Calculated properties

Compound & Case & Functional & Remark & Nuclear quadrupole coupling constant C_Q of ¹⁷O [MHz] & Asymmetry parameter of the nuclear quadrupole interaction \\
\hline
amorphous InGaZnO4 & O atom (bonded to 1 In and 2 Ga; 3.13 Å from the defect) at an O vacancy (charge 0; the missing O was bonded to 3 In and 1 Zn; nearest metals In at 1.3 Å, In at 2.1 Å, Zn at 2.2 Å, In at 2.9 Å and Ga at 3.0 Å) & DFT (r2SCAN) & such values missed their lab check; a learned potential made the glass & 5.63 & 0.51 \\